{"formula": "amorphous Al2O3 surface with an OH density of 7.2 nm⁻²", "case": "reaction MoCp2H2 → MoH(C5H5)2* + H* (MoCp2H2 = bis(cyclopentadienyl)dihydridomolybdenum), 1.11 nm² cell, gas at 10 Pa", "xc": "transition-state theory on ωB97M-V//r2SCAN+rVV10", "remark": "r2SCAN+rVV10 missed its lab check on sticking probabilities; one patch of a glass that a learned potential made; the slab has a lower form; with estimated vibrations", "log10 of the rate constant of the reaction from the adsorbed state in s⁻¹ (250 °C)": -6.4}
{"formula": "methylated amorphous SiO2 (a model of SiOCH), with 2.8 Si-CH3 and 1.4 OH per nm²", "case": "reaction Ru(tmm)(CO)3 → Ru(tmm)(CO)2* + CO (Ru(tmm)(CO)3 = tricarbonyl(trimethylenemethane)ruthenium) at a full inhibitor layer of butyltrihydroxysilane (bound by Si(nBu)(OH)3 → SiC4H11O3* + H*; 2.8 per nm²), less one molecule per cell,, 1.45 nm² cell, gas at 10 Pa", "xc": "transition-state theory on ωB97M-V//r2SCAN+rVV10", "remark": "not checked against measurements; from a constrained structure, not a true saddle; one patch of a glass that a learned potential made; the slab may have a lower form; with estimated vibrations", "log10 of the rate constant of the reaction from the adsorbed state in s⁻¹ (250 °C)": -5.5}
{"formula": "H/Si(110) (1 H on each first-layer Si)", "case": "reaction Si-H* + PH2(tBu) → Si-PH2* + isobutane (PH2(tBu) = (tert-butyl)phosphine), 1.25 nm² cell, gas at 10 Pa", "xc": "transition-state theory on ωB97M-V//r2SCAN+rVV10", "remark": "r2SCAN+rVV10 missed its lab check on sticking probabilities; from a constrained structure, not a true saddle; with estimated vibrations", "log10 of the rate constant of the reaction from the adsorbed state in s⁻¹ (250 °C)": -28.0}
{"formula": "clean Ru(0001)", "case": "reaction Hf(NMe2)4 → Hf(NMe2)3* + NMe2* (Hf(NMe2)4 = tetrakis(dimethylamido)hafnium) at a full inhibitor layer of 1-hexyne (bound by BuCCH → C6H9* + ½ H2; 6.3 per nm²), 1.57 nm² cell, gas at 10 Pa", "xc": "transition-state theory on optB88-vdW//r2SCAN+rVV10", "remark": "not checked against measurements; a structure isn't fully relaxed; a surface atom is drawn up, over an unknown barrier; from a constrained structure, not a true saddle; with estimated vibrations", "log10 of the rate constant of the reaction from the adsorbed state in s⁻¹ (250 °C)": -70.9}
{"formula": "amorphous HfO2 surface with an OH density of 6.7 nm⁻²", "case": "reaction O-H* + Hf(NEtMe)4 → O-Hf(NEtMe)3* + HNEtMe (Hf(NEtMe)4 = tetrakis(ethylmethylamido)hafnium) at a full inhibitor layer of butylphosphonic acid (bound by BuPO3H2 + OH* → PC4H10O3* + H2O; 3.3 per nm²), 1.19 nm² cell, gas at 10 Pa", "xc": "transition-state theory on rev-vdW-DF2//r2SCAN+rVV10", "remark": "not checked against measurements; a structure isn't fully relaxed; from a constrained structure, not a true saddle; one patch of a glass that a learned potential made; other bonds change too; with estimated vibrations", "log10 of the rate constant of the reaction from the adsorbed state in s⁻¹ (250 °C)": -34.9}
{"formula": "β-Si3N4(0001) with 6.0 OH and 6.0 NH per nm², carrying the product of O-H* + MoO2(acac)2 → O-MoO2(acac)* + Hacac", "case": "reaction MoO2(acac)* + H2 → MoHO(OH)(acac)*, 1.50 nm² cell, gas at 10 Pa", "xc": "transition-state theory on rev-vdW-DF2//r2SCAN+rVV10", "remark": "not checked against measurements; the slab has a lower form; with estimated vibrations", "log10 of the rate constant of the reaction from the adsorbed state in s⁻¹ (250 °C)": -4.7}
{"formula": "H-terminated 4H-SiC(0001) (one H per surface Si atom)", "case": "reaction Si-H* + MoO2Cl2 → Si-MoO2Cl* + HCl, 0.98 nm² cell, gas at 10 Pa", "xc": "transition-state theory on rev-vdW-DF2//r2SCAN+rVV10", "remark": "this method missed its lab check on sticking probabilities; a lower path may exist; on the hexagonally stacked one of this polytype's two terraces; with estimated vibrations", "log10 of the rate constant of the reaction from the adsorbed state in s⁻¹ (250 °C)": -13.0}
{"formula": "amorphous Ta2O5 surface with an OH density of 4.7 nm⁻²", "case": "reaction Hf(OiPr)4 → Hf(OiPr)3* + OiPr* (Hf(OiPr)4 = tetraisopropoxohafnium), 1.27 nm² cell, gas at 10 Pa", "xc": "transition-state theory on optB88-vdW//r2SCAN+rVV10", "remark": "r2SCAN+rVV10 missed its lab check on sticking probabilities; crowded by its periodic images; one patch of a glass that a learned potential made; the adsorbed molecule has a nearly broken bond; the saddle may be that of another motion; the slab has a lower form; with estimated vibrations", "log10 of the rate constant of the reaction from the adsorbed state in s⁻¹ (250 °C)": 7.3}
{"formula": "clean W(110)", "case": "reaction thiophene → C4H3S* + H* (by C-H scission), 1.13 nm² cell, gas at 10 Pa", "xc": "transition-state theory on optB88-vdW//r2SCAN+rVV10", "remark": "r2SCAN+rVV10 missed its lab check on sticking probabilities; with estimated vibrations", "log10 of the rate constant of the reaction from the adsorbed state in s⁻¹ (250 °C)": 4.9}
{"formula": "bare (001) face of TiSi2 in the C54 structure (Strukturbericht notation)", "case": "reaction [C4H7O]* + Hf(NMe2)4 → NMe2* + [C4H7O]Hf(NMe2)3* (Hf(NMe2)4 = tetrakis(dimethylamido)hafnium) at a full inhibitor layer of butanal (bound by butanal → C4H7O* + H*; 3.8 per nm²), less one molecule per cell,, 1.57 nm² cell, gas at 10 Pa", "xc": "transition-state theory on rev-vdW-DF2//r2SCAN+rVV10", "remark": "not checked against measurements; an unconfirmed saddle; the slab has a lower form; with estimated vibrations", "log10 of the rate constant of the reaction from the adsorbed state in s⁻¹ (250 °C)": -3.9}
{"formula": "bare TiN(100)", "case": "reaction Ru(tmm)(CO)3 → Ru(tmm)(CO)2* + CO* (Ru(tmm)(CO)3 = tricarbonyl(trimethylenemethane)ruthenium) at a full inhibitor layer of methanethiol (bound by MeSH → CH3S* + ½ H2; 6.2 per nm²), 1.78 nm² cell, gas at 10 Pa", "xc": "transition-state theory on optB88-vdW//r2SCAN+rVV10", "remark": "not checked against measurements; from a constrained structure, not a true saddle; with estimated vibrations", "log10 of the rate constant of the reaction from the adsorbed state in s⁻¹ (250 °C)": -3.3}
{"formula": "a-WO3 with 4.1 OH/nm² (W native oxide model)", "case": "reaction O-[C4H13NSi]* + HfCl4 → O-HfCl3* + [C4H13NSi]Cl at a full inhibitor layer of bis(dimethylamino)dimethylsilane (bound by SiMe2(NMe2)2 + 2 H* → SiC4H13N* + C2H7N; 2.0 per nm²), less one molecule per cell,, 1.46 nm² cell, gas at 10 Pa", "xc": "transition-state theory on HSE06-D3(BJ)//r2SCAN+rVV10", "remark": "not checked against measurements; an upper limit; one patch of a glass that a learned potential made; the product isn't quite the equation's; with estimated vibrations", "log10 of the rate constant of the reaction from the adsorbed state in s⁻¹ (250 °C)": -17.9}
{"formula": "clean Cu(111)", "case": "reaction Hf(NMe2)4 → Hf(NMe2)3* + NMe2* (Hf(NMe2)4 = tetrakis(dimethylamido)hafnium) at a full inhibitor layer of ethanethiol (bound by EtSH → C2H5S* + ½ H2; 6.1 per nm²), less one molecule per cell,, 1.48 nm² cell, gas at 10 Pa", "xc": "transition-state theory on rev-vdW-DF2//r2SCAN+rVV10", "remark": "not checked against measurements; from a constrained structure, not a true saddle; with estimated vibrations", "log10 of the rate constant of the reaction from the adsorbed state in s⁻¹ (250 °C)": -16.8}
{"formula": "Cu2O(100) with 5.6×10¹⁴ cm⁻² bridging OH (copper native oxide model)", "case": "reaction [C6H6N]* + Ru(EtCp)2 → EtCp* + [C6H6N]Ru(EtCp) (Ru(EtCp)2 = bis(ethylcyclopentadienyl)ruthenium) at a full inhibitor layer of aniline (bound by aniline + OH* → C6H6N* + H2O; 4.2 per nm²), less one molecule per cell,, 1.43 nm² cell, gas at 10 Pa", "xc": "transition-state theory on HSE06-D3(BJ)//r2SCAN+rVV10", "remark": "not checked against measurements; a surface atom is drawn up, over an unknown barrier; from a constrained structure, not a true saddle; with estimated vibrations", "log10 of the rate constant of the reaction from the adsorbed state in s⁻¹ (250 °C)": -38.6}
{"formula": "clean Mo(110)", "case": "reaction GaCl3 → GaCl2* + Cl* at a full inhibitor layer of (dimethylamino)trimethylsilane (bound by SiMe3(NMe2) → SiC5H14N* + ½ H2; 2.0 per nm²), 1.54 nm² cell, gas at 10 Pa", "xc": "transition-state theory on rev-vdW-DF2//r2SCAN+rVV10", "remark": "not checked against measurements; a lower path may exist; from a constrained structure, not a true saddle; the inhibitors move aside, over an unknown barrier; the top may be a constrained point on the way into the layer; with estimated vibrations", "log10 of the rate constant of the reaction from the adsorbed state in s⁻¹ (250 °C)": -3.8}
{"formula": "hydroxylated monoclinic ZrO2(-111), with 4.5 bridging OH per nm²", "case": "reaction O-H* + MoCp2H2 → O-MoH(C5H5)2* + H2 (MoCp2H2 = bis(cyclopentadienyl)dihydridomolybdenum), 1.33 nm² cell, gas at 10 Pa", "xc": "transition-state theory on optB88-vdW//r2SCAN+rVV10", "remark": "r2SCAN+rVV10 missed its lab check on sticking probabilities; includes a rearrangement of the surface; with estimated vibrations", "log10 of the rate constant of the reaction from the adsorbed state in s⁻¹ (250 °C)": -4.7}